When an adsorbate layer of NH on Al₃Ta(110) with Al termination (surface cell area 1.4 nm²) is calculated with rev-vdW-DF2, the Φ(θ = 0.7 nm⁻²) is 3.87 eV, the average net Bader charge on each adsorbate at 0.7 nm^-2 is -1.52 e, the Φ(θ = 2.2 nm⁻²) is 3.60 eV, the average net Bader charge on each adsorbate at 2.2 nm^-2 is -1.53 e and the Φ(θ = 4.3 nm⁻²) is 3.25 eV.
We ran PBE0-D3(BJ) on gaseous ZrH4 and found that its permanent electric dipole moment is 0.00 D, its highest occupied molecular orbital (HOMO) energy is -8.51 eV, its calculated E_gap (HOMO-LUMO) is 6.09 eV, its zero-point vibrational energy is 57.4 kJ/mol, its S⦵(298 K) is 232 J/(mol K) and its harmonic wavenumber of the most intense infrared absorption is 1674 1/cm.
We ran HSE06 (partly with r2SCAN force constants) + T-matrix and Boltzmann transport on Sn substituting for Sb (Sn_Sb) in AlSb (q = -1, n_def = 1 × 10²⁰ cm⁻³, no scattering by free carriers) (remark: the same calculation in r2SCAN missed its lab check on dopants that give free carriers; the change in the bonds probably reaches beyond the atoms calculated) and found that its lattice thermal conductivity at 300 K with defect scattering from the mass difference only is 68.4 W/m·K.
We ran r2SCAN+rVV10 on TiO₂:Ga (rutile, 2 Ga_Ti + 1 V_O in 8 f.u.) (most stable candidate in the search, (101) layer of P1 symmetry locked in plane to the MoO₂ lattice) (remark: not checked against measurements; for one orientation of the dopants) and found that its energy of the strained cell relative to the stress-free cell is 89.7 meV per formula unit, its average in-plane stress (tensile positive) is 10.0 GPa, its film in-plane strain set through the basal cell parameter (positive in tension) is 5.84 % and its imposed in-plane lattice strain via the c-axis length (+ = tensile) is -6.49 %.
When the etch step (*Ge)2(*GeH)GeH + HCl(g) → (*Ge)(*GeH)GeHCl + *GeH (HCl breaking the Ge-Ge back bond) on Ge(100)-(2×1), with one H on each dimer atom (1.28 nm² cell) is calculated with r2SCAN+rVV10, the ZPE(TS) − ZPE(adsorbed reactant) is -0.06 eV, the ΔZPE (separated reactants → TS) is -0.04 eV, the zero-point vibrational energy (ZPVE) correction to the pre-reaction adsorption energy is 0.03 eV and the vibrational zero-point correction to the product energy with respect to the infinitely separated reactants is 0.05 eV.
When a Ga atom (bonded to 4 O; 4.00 Å from the defect) at interstitial H (charge -1; as H on metal; nearest metals Ga at 1.6 Å, Ga at 2.4 Å, Zn at 2.5 Å, Zn at 3.0 Å and In at 3.5 Å) in amorphous multicomponent oxide with In, Ga and Zn cations in a mole ratio of 2:2:1 is calculated with r2SCAN (remark: not checked against measurements; a learned potential made the glass; usually not the lowest form at this charge; includes a lasting rearrangement of the glass; without the cell's charged background, about 0.2 eV higher per unit of positive charge; with the core hole its sign may differ), the initial-state ΔBE(Ga 1s) vs. the Ga mean in the defect-free film is 0.05 eV and the Ga 1s binding energy shift without final-state effects, relative to the same atom in the absence of the defect is 0.04 eV.
We ran r2SCAN-D4/SMD//B3LYP-D4 with no outer waters on the aqueous conversion of [MgF(OH)(H2O)4] (distorted octahedral, singlet) to [MgF(OH)(H2O)2] (tetrahedral, singlet) (atom balance closed with H2O(liq)) (remark: not checked against measurements) and found that its change in standard Gibbs free energy at 25 °C is 4.5 kJ/mol.
When gaseous triaz⁺ (singlet, cation of: the neutral radical of the 1,3-diisopropyltriazenido ligand) is calculated with ωB97X-D3(BJ), the energy of zero-point vibrations is 5.574 eV.
We ran LAK on r2SCAN geometries on an H atom (neighbours Zn at 1.70 Å (which has 4 O); nearest O at 2.25 and 2.33 Å) with the most spin in its sphere at interstitial H (charge 0; as H on metal; nearest metals Zn at 1.7 Å, In at 2.5 Å, In at 2.7 Å, Zn at 2.9 Å and In at 3.1 Å) in amorphous multicomponent oxide with In, Ga and Zn cations in a mole ratio of 4:1:1 (remark: a learned potential made the glass; the structure isn't a minimum in HSE06; this form is never the stable one in HSE06) and found that its integrated s spin density within the atom's PAW sphere is 0.235 electrons.
We ran unimolecular rate theory on CCSD(T)//PBE0-D3(BJ) on gaseous Ni(dmap)2 (10 Pa in 100 Pa of N2, dmap: 1-dimethylamino-2-propoxide) (remark: the same calculation in ωB97M-V missed its lab check on main-group rates; faster routes may be missing; the fastest channel needs a change of spin, so may be far slower; a ground state's spin is unsure) and found that its common logarithm of the total one-step unimolecular decomposition rate constant, in s⁻¹, at 100 °C is -14.8, its common logarithm of the total one-step unimolecular decomposition rate constant, in s⁻¹, at 200 °C is -6.8, its common logarithm of the total one-step unimolecular decomposition rate constant, in s⁻¹, at 300 °C is -1.6, its common logarithm of the total one-step unimolecular decomposition rate constant, in s⁻¹, at 400 °C is 0.8 and its T(k_tot = 0.01 s⁻¹) for one-step unimolecular decomposition is 290 °C.
When vanadium substituting for Hf in monoclinic HfO₂ (P2₁/c, #14) is calculated with r2SCAN, the QTAIM charge of the V atom with the defect in the +1 charge state is 2.34 e, the QTAIM charge of the V atom with the defect in the 0 charge state is 2.18 e, the QTAIM charge of the V atom with the defect in the -1 charge state is 1.95 e and the QTAIM charge of the V atom with the defect in the -2 charge state is 1.56 e.
We ran ωB97M-V/SMD//B3LYP-D4 on aqueous SiF2-NH in the ring SiF2NH(SiH2NH)2 (pre-attack state, target bond denoted by the dash) and found that its Wiberg bond order between the central Si and the leaving N is 0.83, its IAO net charge q(Si) of the central atom is 1.97 e, its IAO atomic charge on the departing N atom is -1.22 e, its HOMO level is -9.753 eV and its ε_LUMO (orbital may be diffuse) is 0.739 eV.
When Te substituting for O (Te_O) in beta-Ga₂O₃ (O site in a shell of 3 Ga, mean radius 1.91 Å, charge states +3 and +2 with net moments of 1 μB and 0 μB respectively) is calculated with HSE06 (remark: one charge is never the lowest (negative U); the host also self-traps holes; such energies were too low in their lab check), the vertical luminescence energy for valence-band hole capture, initial defect charge +2 is 0.45 eV and the E_abs for hole photoemission to the valence band from q = +3 (vertical) is 2.65 eV.
We ran HSE06 on Si substituting for Al (Si_Al) in AlN (charge 0, spin 1/2, about Cs symmetry, nucleus: N with 1 Si at 1.81 Å and 3 Al at 1.90 to 1.92 Å, 1.81 Å from the atom with the most spin) (remark: this charge is never the stable one) and found that its smallest-magnitude principal value of the ¹⁴N hyperfine tensor is 35.8 MHz, its ¹⁴N HFC principal value A_ii (second largest in magnitude) is 36.0 MHz, its largest-magnitude principal component of the nitrogen-14 hyperfine interaction is 39.8 MHz and its core spin-polarisation contribution to the ¹⁴N Fermi contact term is -0.42 MHz.
We ran rev-vdW-DF2 on the band of the C-C stretch of CH bonded to two C and Ru (mixed with the bend of CH bonded to two C and Ru; the highest in wavenumber of 4 such; 2 modes per cell) at the reacting site after the step aniline → NHPh* + H* (aniline dissociates at a bond to H) on clean (0001) surface of ruthenium (cell area 1.0 nm²) (remark: such values missed their lab check in r2SCAN+rVV10; the product may have lower forms) and found that its harmonic vibrational frequency (intensity-weighted average) is 1422 1/cm.
We ran ωB97M-V//ωB97X-D3(BJ) on loss of H⁺ from gas-phase GaH(OH)⁺ leaving neutral Ga(OH) (remark: not checked against measurements) and found that its E_diss at 0 K is 7.20 eV.
When the gas-phase silylation SiH(N(CH3)2)3 + SiH4 → CH3N(CH3)SiH(SiH3)N(CH3)CH3 + HN(CH3)2 is calculated with transition-state theory with Eckart tunneling on ωB97M-V//ωB97X-D3(BJ) (remark: not checked against measurements), the high-pressure-limit log₁₀(reaction efficiency per collision) at 100 °C is -30.4, the high-pressure-limit log₁₀(reaction efficiency per collision) at 200 °C is -24.9, the high-pressure-limit log₁₀(reaction efficiency per collision) at 300 °C is -21.2 and the high-pressure-limit log₁₀(reaction efficiency per collision) at 400 °C is -18.6.
When a pair of neutral Hg and Bi atoms in vacuum (lowest state found, impact parameter b = 0, vs. E_cm) is calculated with scalar-relativistic Hartree-Fock (remark: not checked against measurements), the minimum interatomic separation R_min in a collision at 300 eV is 1.086 Å, the minimum interatomic separation R_min in a collision at 1000 eV is 0.820 Å and the minimum interatomic separation R_min in a collision at 3000 eV is 0.611 Å.
When the reaction O-H* + Ru(cymene)(chd) → O-Ru(cymene)(chd·H)* (Ru(cymene)(chd) = (1,3-cyclohexadiene)(p-cymene)ruthenium) on amorphous SiO₂ with 4.1 OH per 100 Å² of surface (1.45 nm² supercell) is calculated with ωB97M-V//r2SCAN+rVV10 (remark: not checked against measurements; one patch of a glass that a learned potential made; the slab has a lower form), the energy change of reaction from isolated reactants to adsorbed products is -1.32 eV.
When the Si-H pair (Si_Al–Hᵢ) in alpha-Al₂O₃ (R3̄c, #167) (charge +1, spin 1/2, about C1 symmetry, nucleus: O with 4 Al at 1.87 to 1.97 Å and 1 H at 2.01 Å, 2.01 Å from the atom with the most spin) is calculated with DD-PBE0 on HSE06 geometries (remark: this charge is never the stable one), the a_iso(¹⁷O) is -43.3 MHz, the oxygen-17 anisotropic hyperfine constant b, defined by A∥ = a + 2b is -9.99 MHz, the nuclear quadrupole coupling constant of ¹⁷O is 2.06 MHz and the net unpaired spin inside the atomic Voronoi polyhedron is 0.054 electrons.
We ran transition-state theory on ωB97M-V//r2SCAN+rVV10 (no better than guessing on published processes) on the initial uptake of HfCl4 after the inhibitor (dimethylamino)trimethylsilane (100 Pa; a layer with a one-molecule gap in each cell wherever it stays) on amorphous Si3N4 with 4.3 NH2 and 4.3 NH per nm² versus amorphous SiO2 with 4.1 OH per nm² (precursor at 10 Pa) (remark: r2SCAN+rVV10 missed its lab check on sticking probabilities; first steps on ideal surfaces, not a film's selectivity; one patch of a glass that a learned potential made; the slab has a lower form; this approach missed its lab check on selectivity; uptake on Si3N4 may be too high; uptake on SiO2 may be too high) and found that its difference in log10 uptake rate between Si₃N₄ and SiO₂ (150 °C, first minus second) is 1.3 and its difference in log10 uptake rate between Si₃N₄ and SiO₂ (250 °C, first minus second) is 1.9.
We ran scalar-relativistic LDA on an isolated pair of neutral Al and Fe atoms (lowest electronic state found, relative to the separate atoms) (remark: not checked against measurements) and found that its interatomic potential energy U(r) at r = 0.45 Å is 919.9 eV, its interatomic potential energy U(r) at r = 0.5 Å is 676.3 eV, its interatomic potential energy U(r) at r = 0.6 Å is 391.3 eV, its interatomic potential energy U(r) at r = 0.7 Å is 241.0 eV, its interatomic potential energy U(r) at r = 0.8 Å is 147.6 eV and its interatomic potential energy U(r) at r = 0.9 Å is 88.14 eV.
We ran HSE06 on a vacancy of Si next to interstitial O in 4H-SiC (P63mc) (4H polytype, charge +1, spin 1/2, on the hexagonal site of Si, about Cs symmetry, nucleus: O with 3 C at 1.65 to 1.66 Å, part of the defect, 2.6 Å from the atom with the most spin) (remark: a lower, rearranged state exists) and found that its a_iso(¹⁷O) is -79.2 MHz, its oxygen-17 anisotropic hyperfine constant b, defined by A∥ = a + 2b is -3.77 MHz, its nuclear quadrupole coupling constant of ¹⁷O is 14.8 MHz, its asymmetry parameter of the electric-field-gradient (EFG) tensor is 0.00, its net unpaired spin inside the atomic Voronoi polyhedron is 0.042 electrons and its PAW-sphere s spin population of the atom is 0.008 electrons.
When In-site C at the (111) ISF in InAs (F4̄3m, #216) (defect charge of +1) is calculated with HSE06 on r2SCAN geometries (VASP) (remark: not checked against measurements; uncertain by about 0.005 eV from the potential step across the fault), the dopant segregation energy at the site closest to the fault plane, taken from the side of the polar fault with the lower dopant energy, negative values meaning segregation is favored is 0.010 eV and the minimum segregation energy over sites near the planar fault, for the side of the polar fault on which the defect has the lower energy, negative if bound to the fault is -0.029 eV.
We ran RPBE + defect scattering theory on Nb on Si's site in TiSi2 (Fddd) (with a the shortest axis and c the longest) (remark: not checked against measurements) and found that its Tr(Δρ_0)/(3c) (c → 0) is 30.2 μΩ cm per at.%.
When CH₂CHCH on Si-precovered (16.1 nm⁻²), Si-terminated CoSi₂(111) (surface cell area 1.12 nm²) is calculated with RPBE//rev-vdW-DF2 (remark: the same calculation in rev-vdW-DF2 missed its lab check on clean surfaces), the formation energy with CH₄(g) and H₂(g) as reference states is 3.41 eV and the coverage-induced change in adsorption energy from the clean surface (positive if weaker) is -0.38 eV.
We ran r2SCAN+rVV10 on the reaction [C5H7O2]* + WF6 → F* + [C5H7O2]WF5 at a full inhibitor layer of acetylacetone (enol) (bound by Hacac + NH2* → C5H7O2* + NH3; 3.4 per nm²) on amorphous Si3N4 with 4.3 NH2 and 4.3 NH per nm² (1.16 nm² cell) (remark: an unconfirmed saddle; one patch of a glass that a learned potential made; the slab has a lower form) and found that its d_TS(W–O), reacting atoms is 2.18 Å, its d_TS(F–Si), reacting atoms is 2.42 Å, its d_TS(W–F), reacting atoms is 1.98 Å and its d_TS(O–Si), reacting atoms is 2.13 Å.
When tetragonal (P42/nmc) Hf0.5Zr0.5O2 with Y on 3.12% of the cation sites, Ga on 3.12% of the cation sites and compensating vacancies on 1.56% of the O sites (stress-free, one quasi-random Hf15Zr15YGaO63 cell) is calculated with r2SCAN (remark: the same calculation in r2SCAN+rVV10 missed its lab check), the relative energy with respect to the ferroelectric Pca2_1 phase is 15.1 meV per formula unit.
We ran r2SCAN+rVV10 on bis(cyclopentadienyl)ruthenium adsorbed on a full inhibitor layer of butanethiol (bound by BuSH → C4H9S* + ½ H2; 6.1 per nm²) on bare copper(111) (1.48 nm² supercell) and found that its shortest intermolecular H···H contact (molecule to inhibitor) is 2.20 Å, its height of the precursor Ru atom above the topmost heavy atom of the undisturbed layer is 4.0 Å and its net Bader charge of the adsorbed molecule is 0.00 e.
When the F-vacancy pair (F_O–V_Ti) in anatase (TiO₂) (lowest-energy structure taken separately for each charge) is calculated with r2SCAN (remark: not checked against measurements), the lowest of the three principal elastic dipole components, charge -3, Fermi level pinned to the VBM (positive = lattice dilation) is -3.6 eV, the elastic dipole P_mid (intermediate eigenvalue, positive for outward expansion of the crystal), charge -3, E_F = VBM is 11.2 eV and the P_1 in the -3 charge state for E_F = E_v (elastic dipole principal values ordered P_1 ≥ P_2 ≥ P_3, positive for dilatation of the crystal) is 11.9 eV.
We ran r2SCAN on a missing O atom (V_O) in monoclinic ZrO₂ (O site in a shell of 4 Zr, mean radius 2.21 Å, charge states 0 and -1 with net moments of 0 μB and 1 μB respectively) (remark: such values missed their lab check) and found that its E(q = 0, R_eq of q = -1) − E(q = 0, R_eq of q = 0) is 0.60 eV, its Huang–Rhys factor on the q = 0 potential energy surface, starting from the q = -1 structure is 12, its effective vibrational quantum ħΩ at charge 0 along the generalized coordinate Q between charge states 0 and -1 is 37 meV and its effective vibrational quantum ħΩ at charge -1 along the generalized coordinate Q between charge states 0 and -1 is 31 meV.
We ran DD-RSH-CAM on La on Hf's site in HfSiO4 (I41/amd) (remark: this method missed its lab check) and found that its highest thermodynamically stable charge state is 1 e and its q_min (lowest stable charge state) is -1 e.